Formula & Space group & Case & Method & Remark & Result \\
\hline
lead sesquioxide & Cmcm & +2% [100] uniaxial strain, lateral dimensions fixed & DFT (PBEsol) & - & strain energy 3.425 meV atom⁻¹; uniaxial stress σ (positive in tension) 3.977 GPa \\
BiIn$_{3}$O$_{6}$ & R3 & +2% biaxial strain in (0001), no Poisson relaxation & DFT (PBEsol) & doubtful & strain energy 12.02 meV atom⁻¹ \\
W2MoCrN4 & P-3m1 & -1% uniaxial strain along [0001] & DFT (PBEsol) & doubtful & strain energy 2.070 meV atom⁻¹; uniaxial stress σ (positive in tension) -7.091 GPa \\
HfSnSe4 & P-3m1 & +1.6% biaxial strain in the (0001) plane & MACE-MPA-0+D3(BJ) (machine-learned potential) & - & strain energy 4.968 meV atom⁻¹; average of the two in-plane principal stresses (tension taken as positive) 1.904 GPa \\
low quartz (silica) & - & -0.5% equibiaxial strain in (0001) & PET-OMat-S (machine-learned potential) & - & strain energy 0.201 meV atom⁻¹; average of the two in-plane principal stresses (tension taken as positive) -0.480 GPa \\
A15 Mo$_{3}$Pt & - & uniaxially strained by -0.8% along [111] & MACE-MPA-0 (machine-learned potential) & - & strain energy 0.462 meV atom⁻¹; uniaxial stress σ (positive in tension) -1.181 GPa \\
GaAl$_{3}$N$_{4}$ & P3m1 & uniaxially strained by -0.8% along [0001] & r2SCAN meta-GGA & - & strain energy 0.810 meV atom⁻¹; uniaxial stress σ (positive in tension) -2.883 GPa \\
Fe2OSe & Cmmm & +2% biaxial strain in the (001) plane, other dimensions held & PET-OMat-S (machine-learned potential) & - & strain energy 11.24 meV atom⁻¹; average of the two in-plane principal stresses (tension taken as positive) 5.104 GPa \\
gallium antimonide & - & uniaxially strained by +2% along [001] & DFT (PBE) & - & strain energy 1.865 meV atom⁻¹; uniaxial stress σ (positive in tension) 1.107 GPa \\
marcasite-type FeSe2 & Pnnm & -1.2% uniaxial strain along [010] & DFT (PBE) & doubtful & strain energy 2.169 meV atom⁻¹; uniaxial stress σ (positive in tension) -3.586 GPa \\
TiSiC$_{2}$ & P3m1 & +1% [0001] uniaxial strain, lateral dimensions fixed & DFT (PBEsol) & - & strain energy 0.657 meV atom⁻¹; uniaxial stress σ (positive in tension) 1.957 GPa \\
pyrochlore La2Ti2O7 & Fd-3m & +1.5% uniaxial strain along [110], other dimensions held & DFT (PBEsol) & - & strain energy 2.644 meV atom⁻¹; uniaxial stress σ (positive in tension) 4.493 GPa \\
W5GeSi2 & Ima2 & +2.4% biaxial strain in the (100) plane, other dimensions held & PET-MAD-S 1.6 (machine-learned potential) & - & strain energy 30.47 meV atom⁻¹; average of the two in-plane principal stresses (tension taken as positive) 13.22 GPa \\
Hf$_{2}$Zr$_{2}$C$_{3}$N & R$\bar{3}$m & +0.8% equibiaxial strain in (10$\bar{1}$0) & PET-OMat-S (machine-learned potential) & - & strain energy 2.461 meV atom⁻¹; average of the two in-plane principal stresses (tension taken as positive) 3.878 GPa \\
Pt2Hg2O7 & Fd-3m & +1% uniaxial strain along [001] & DFT (PBE) & - & strain energy 0.620 meV atom⁻¹; uniaxial stress σ (positive in tension) 1.698 GPa \\
Cu$_{3}$Au$_{5}$ & I4/mmm & uniaxially strained by -1.6% along [110] & EAM (force field) & - & strain energy 0.778 meV atom⁻¹; uniaxial stress σ (positive in tension) -1.065 GPa \\
LaBiAl$_{2}$O$_{6}$ & I$\bar{4}$2m & uniaxially strained by -0.75% along [100] & r2SCAN meta-GGA & - & strain energy 0.661 meV atom⁻¹; uniaxial stress σ (positive in tension) -2.413 GPa \\
Pb$_{3}$CdSn$_{2}$S$_{6}$ & Cmmm & +0.75% equibiaxial strain in (100) & MACE-MPA-0 (machine-learned potential) & - & strain energy 1.029 meV atom⁻¹; average of the two in-plane principal stresses (tension taken as positive) 0.837 GPa \\
In$_{5}$P$_{3}$Sb$_{2}$ & Cm & +3.6% equibiaxial strain in (001) & DFT (PBEsol) & - & strain energy 19.17 meV atom⁻¹; average of the two in-plane principal stresses (tension taken as positive) 2.857 GPa \\
ScGaAl2O6 & R3 & +1% uniaxial strain along [0001] & DFT (PBEsol) & - & strain energy 0.731 meV atom⁻¹; uniaxial stress σ (positive in tension) 2.774 GPa \\
hexagonal close-packed zirconium & - & uniaxially strained by +1% along [0001] & EAM (force field) & - & strain energy 0.865 meV atom⁻¹; uniaxial stress σ (positive in tension) 1.201 GPa \\
CdZn$_{2}$S$_{3}$ & I$\bar{4}$m2 & +1% equibiaxial strain in (001) & DFT (PBE) & - & strain energy 0.970 meV atom⁻¹; average of the two in-plane principal stresses (tension taken as positive) 0.709 GPa \\
sodium selenate & Fddd & uniaxially strained by +0.8% along [001] & DFT (PBE) & - & strain energy 0.183 meV atom⁻¹; uniaxial stress σ (positive in tension) 0.612 GPa \\
Sn$_{3}$Ge$_{3}$Si$_{6}$N$_{16}$ & P1 & -0.75% equibiaxial strain in (010) & PET-OMat-S+D3(BJ) (machine-learned potential) & - & strain energy 1.463 meV atom⁻¹; average of the two in-plane principal stresses (tension taken as positive) -2.543 GPa \\
GaAlSb$_{2}$ & P$\bar{4}$m2 & uniaxially strained by +2% along [110] & DFT-LDA & - & strain energy 2.224 meV atom⁻¹; uniaxial stress σ (positive in tension) 1.287 GPa \\
CuIn$_{3}$As$_{2}$Se$_{2}$ & P$\bar{4}$m2 & uniaxially strained by +3% along [110] & DFT (PBEsol) & - & strain energy 2.852 meV atom⁻¹ \\
NaLiTe2 & P63/mmc & -1.5% biaxial strain in the (0001) plane & DFT (PBEsol) & - & strain energy 2.396 meV atom⁻¹; average of the two in-plane principal stresses (tension taken as positive) -0.899 GPa \\
h-boron nitride & - & -1% equibiaxial strain in (0001) & GFN1-xTB (tight binding) & - & strain energy 6.400 meV atom⁻¹; average of the two in-plane principal stresses (tension taken as positive) -11.41 GPa \\
Cu2InGaSe4 & I-4 & +2% biaxial strain in the (001) plane & DFT (PBE) & - & strain energy 3.559 meV atom⁻¹; average of the two in-plane principal stresses (tension taken as positive) 1.238 GPa \\
Ba$_{2}$TiSnO$_{6}$ & P4/mmm & +0.8% equibiaxial strain in (001) & r2SCAN meta-GGA & - & strain energy 1.533 meV atom⁻¹; average of the two in-plane principal stresses (tension taken as positive) 2.585 GPa \\
Sr$_{2}$ZrSnO$_{6}$ & I4/m & -1% equibiaxial strain in (110) & DFT (PBEsol) & - & strain energy 2.893 meV atom⁻¹; average of the two in-plane principal stresses (tension taken as positive) -3.523 GPa \\
MgBi & P$\bar{6}$m2 & -2% equibiaxial strain in (0001) & PET-OMAD-S (machine-learned potential) & - & strain energy 1.309 meV atom⁻¹; average of the two in-plane principal stresses (tension taken as positive) -0.310 GPa \\